1. amorphous HfO2 with 6.7 OH groups/nm², C atom (bonded to H, N and C; one of 2 alike) of intact adsorbed pyridine, coverage 0.84 per nm²: HSE06 ΔSCF on r²SCAN+rVV10 geometries (remark: its lab check passed, but had no case like this; one small patch, and a learned potential made the glass) C 1s XPS binding energy referred to the vacuum level of the surface before adsorption and calibrated to a single measured peak 290.61 eV
2. dried amorphous SiO2, with strained, exposed Si and 1.4 free OH per nm², C atom (bonded to H, 2 C and Ru; one of 5 alike) of intact adsorbed (2,4-dimethylpentadienyl)(ethylcyclopentadienyl)ruthenium, coverage 0.69 per nm²: r²SCAN ΔSCF on r²SCAN+rVV10 geometries (remark: its lab check passed, but had no case like this; one small patch, and a learned potential made the glass; the surface is metastable, as it has a lower form) C 1s XPS binding energy referred to the vacuum level of the surface before adsorption and calibrated to a single measured peak 291.81 eV
3. Si(100)-p(2×2) (clean, buckled dimers), C atom (bonded to O and Co, and to Si of the surface) of intact adsorbed Co(CO)3(NO), coverage 0.85 per nm²: HSE06 ΔSCF on r²SCAN+rVV10 geometries (remark: its lab check passed, but had no case like this; less sure, as electrons probably drifted into a level that the hole pulls down) C 1s XPS binding energy referred to the vacuum level of the surface before adsorption and calibrated to a single measured peak 291.48 eV
4. O-terminated TiN(111) (1 ML of O on the sites of the next N layer, with H on one third of the O atoms), C atom (in C2H8N, which has no bond to the surface; bonded to 3 H and N; one of 2 alike) of reacted HNMe2 (turned into C2H8N (with H from the slab, with no bond to the surface)), coverage 1.08 per nm²: RPBE ΔSCF on r²SCAN+rVV10 geometries (remark: its lab check passed, but had no case like this; an idealized termination; other products may be lower; the hole is probably overscreened in this small cell; a charge-transfer final state, so the main line may lie higher) binding energy of the C 1s photoemission line (zero at the Fermi level, calibrated using one measured line) 287.63 eV
5. Si0.5Ge0.5(100)-(2×1):H with one H per dimer atom, C atom (in C2H5O2; bonded to 3 H and C) of reacted acetic acid (turned into C2H5O2 (with H from the slab, on Si)), coverage 0.82 per nm²: HSE06 ΔSCF on r²SCAN+rVV10 geometries (remark: one random arrangement of the alloy; other products may be lower) C 1s XPS binding energy referred to the vacuum level of the surface before adsorption and calibrated to a single measured peak 289.94 eV
6. Mo(110) with one threefold-site O atom per two top-layer Mo atoms (2×1 periodicity), C atom (in C5O5W; bonded to O and W; one of 5 alike) of reacted W(CO)6 (split into C5O5W (on Mo and O) and CO (on Mo)), coverage 0.89 per nm²: PBEsol ΔSCF on r²SCAN+rVV10 geometries (remark: its lab check passed, but had no case like this; other products may be lower) binding energy of the C 1s photoemission line (zero at the Fermi level, calibrated using one measured line) 286.15 eV
7. pristine Cu(111), C atom (bonded to 2 C and N) of intact adsorbed aniline, coverage 1.14 per nm²: PBEsol ΔSCF on r²SCAN+rVV10 geometries (remark: its lab check passed, but had no case like this) binding energy of the C 1s photoemission line (zero at the Fermi level, calibrated using one measured line) 285.76 eV
8. amorphous Al2O3 with 7.2 OH groups/nm², C atom (bonded to 3 H and Si; C-Si 1.84 Å) of intact adsorbed SiMe2(NMe2)2, coverage 0.90 per nm²: PBEsol ΔSCF on r²SCAN+rVV10 geometries (remark: its lab check passed, but had no case like this; one small patch, and a learned potential made the glass; the surface is metastable, as it has a lower form) C 1s XPS binding energy referred to the vacuum level of the surface before adsorption and calibrated to a single measured peak 289.64 eV
9. bare C54-TiSi2(001), C atom (bonded to 2 H, C and Al; one of 2 alike) of intact adsorbed AlEt3, coverage 0.64 per nm²: PBEsol ΔSCF on r²SCAN+rVV10 geometries (remark: its lab check passed, but had no case like this; the thin slab distorts; the surface is metastable, as it has a lower form) binding energy of the C 1s photoemission line (zero at the Fermi level, calibrated using one measured line) 283.78 eV
10. β-Si3N4(0001) slab terminated by 6.0 NH2 and 6.0 NH per square nanometer of surface, C atom (in C4H11NSi; bonded to 3 H and C; one of 2 alike) of the adsorbed product of the step N-SiH2(NEt2)* + H → N-SiH2(NEtCHMe)* + H2 (earlier: SiH2(NEt2)2 binds at N-H and loses NEt2 as HNEt2), coverage 0.67 per nm²: r²SCAN ΔSCF on r²SCAN+rVV10 geometries (remark: its lab check passed, but had no case like this; the product may have lower forms) C 1s XPS binding energy referred to the vacuum level of the surface before adsorption and calibrated to a single measured peak 289.34 eV
11. pristine Ru(0001), C atom (in C5H5Co; bonded to H, 2 C and Co; one of 5 alike) of the adsorbed product of the step Co(C5H5)(CO)* → Co(C5H5)* + CO* (earlier: CoCp(CO)2 dissociates at its bond to CO), coverage 0.99 per nm²: r²SCAN ΔSCF on r²SCAN+rVV10 geometries (remark: its lab check passed, but had no case like this; not fully relaxed in its magnetic state; may be in another magnetic state; the product may have lower forms) binding energy of the C 1s photoemission line (zero at the Fermi level, calibrated using one measured line) 284.08 eV
12. gaseous (1,5-cyclooctadiene)dimethylplatinum (PtMe2(cod)), C atom (bonded to H, 2 C and Pt; one of 4 alike), isolated molecule: HSE06 ΔSCF on r²SCAN+rVV10 geometries (remark: its lab check passed, but lacked some of these elements) C 1s BE (vs. E_vac, one-point calibration to experiment) 290.28 eV, C 1s core-level shift with respect to C bound to 4 H atoms in gaseous CH4 -0.56 eV